amorphous InGaZnO4 (cooled at 270 K/ps), In atom (bonded to 5 O at 2.05 to 2.24 Å), defect-free, quenched sample 1
functional: HSE06 on r²SCAN geometries
remark: such values missed their lab check, which had only other elements; a learned potential made the glass
C_Q(¹¹⁵In): 372 MHz